First-principles data

[PET-MAD-S 1.6 (machine-learned potential)] Fr2LuAgI2Br4 [I4/mmm] (remark: doubtful: the cell and its end members may not have kept one structure): energy of mixing from Fr2LuAgBr6 and Fr2LuAgI6 in the Fm-3m structure = 6.828 meV/atom